Computed values

Y₇Fe₄C₉ (C2/m, monoclinic) | r²SCAN | V/N 15 Å³/atom